First-principles data

scission of Si3H8* into SiH3SiH2* and SiH3* on Si-terminated WSi2 (112) in its tetragonal form, precovered with 18.5 W atoms per nm², periodic surface cell of 1.24 square nanometres
functional: rev-vdW-DF2
remark: this method missed its lab check on clean surfaces' barriers; the layer is metastable; no saddle, as the path falls straight to the products; a reactant or product has no intact minimum; further bonds break past the saddle
highest energy on the proposed pathway, relative to the vapour-phase reactant: -6.79 eV

amorphous Ga-Zn mixed oxide with a molar Ga-to-Zn ratio of 2:1, O atom (bonded to 3 Ga; 2.85 Å from the defect) at interstitial H (charge +1; as a hydroxyl; nearest metals Zn at 2.4 Å, Ga at 2.5 Å, Ga at 2.8 Å, Ga at 2.8 Å and Ga at 2.9 Å)
functional: LAK on r²SCAN geometries
remark: such values missed their lab check; a learned potential made the glass; includes a lasting rearrangement of the glass
nuclear quadrupole coupling constant C_Q of ¹⁷O: 5.16 MHz

electron-attachment-induced GeH3 loss from gas-phase Hf(GeH3)Cl3 giving HfCl3⁻
functional: CCSD(T)//ωB97X-D3(BJ)
remark: not checked against measurements
thermodynamic energy threshold E_thr at 0 K: 1.21 eV

Q³ α-cristobalite SiO2(101) surface (4.9 SiOH nm⁻²), band of the rock of CH3 bonded to Si (the highest in wavenumber of 3 such; 2 modes per cell) at the reacting site after the step O-H* + SiMe3(OMe) → O-SiMe2(OMe)* + CH4, slab model with a cell area of 1.6 nm²
functional: DFT (PBEsol)
remark: such values missed their lab check in r2SCAN+rVV10; the product may have lower forms
intensity-weighted mean harmonic frequency: 811 1/cm

a-InGaZnO4 obtained at a quenching rate of 3 K ps⁻¹, O atom (bonded to 1 In, 1 Ga and 1 Zn; 3.33 Å from the defect) at interstitial H (charge -1; as H on metal; nearest metals In at 1.8 Å, Zn at 2.5 Å, Ga at 2.9 Å, In at 3.1 Å and Ga at 3.1 Å)
functional: DFT (r2SCAN)
remark: not checked against measurements; a learned potential made the glass; usually not the lowest form at this charge; includes a lasting rearrangement of the glass; without the cell's charged background, about 0.2 eV higher per unit of positive charge; with the core hole its sign may differ
O 1s binding energy shift without final-state effects, relative to the O average in the defect-free film: -0.53 eV
initial-state O 1s core-level binding energy shift relative to the same atom in the defect-free structure: -0.14 eV

cubic yttrium oxide, Cu substitutional on Y, charge -1, spin 1/2, on the Y site with 6 O at a mean 2.28 Å, about C1 symmetry, nucleus: Y with 6 O at 2.24 to 2.37 Å, 3.33 Å from the atom with the most spin
functional: hybrid DFT (HSE06)
site spin magnetisation (Voronoi-cell integration): -0.001 electrons
N_d↑ − N_d↓ in the atom's PAW sphere: -0.002 electrons

dissociation of adsorbed SiH3N(CH3)2 into adsorbed N(CH3)2 and SiH3 on Si-terminated NbSi2(10-12) with 6.5 preadsorbed Br atoms per nm², periodic surface cell of 1.53 square nanometres
functional: harmonic transition-state theory on rev-vdW-DF2
remark: this method missed its lab check on clean surfaces' barriers; the surface itself rearranges; may be too fast, as any rise to the separated fragments isn't counted
lg(k_fwd/s⁻¹) at 200 °C: -9.4
lg(k_fwd/s⁻¹) at 300 °C: -6.2
lg(k_fwd/s⁻¹) at 400 °C: -3.9
log10 of the reactive sticking probability at 300 °C, assuming no blocking by the layer: -18.9

ferroelectric orthorhombic hafnium oxide, Sr–H complex (Sr_Hf–H_i), charge 0, spin 1/2, about C1 symmetry, nucleus: H with 1 O at 0.97 Å, 1 Sr at 2.41 Å and 1 Hf at 2.48 Å, part of the defect, 3.54 Å from the atom with the most spin
functional: hybrid DFT (HSE06)
remark: this charge is never the stable one; the electron may be partly the host's own
eigenvalue of A(¹H) closest to zero: -1.08 MHz
¹H hyperfine parameter A_2 (principal values ordered by magnitude): -1.49 MHz
¹H A-tensor principal component of greatest magnitude: 2.55 MHz